DFT results

indium niobate (InNbO4) (space group P2/c), Na on the In site, 1 in 4 by PBEsol0 => calculated widest gap in the density of states around EF 3.194 eV, calculated HOMO-LUMO energy gap ΔEHL 0.451 eV, total magnetic moment per cell 2 Bohr magnetons, largest single-site spin moment (m_max) 0.429 Bohr magnetons
ordered In0.25Al0.75As (space group P-4m2), neutral As vacancy defect (site 5 of 5), 32-atom cell by HSE06 hybrid DFT => calculated widest gap in the density of states around EF 0.629 eV, calculated HOMO-LUMO energy gap ΔEHL 0.000 eV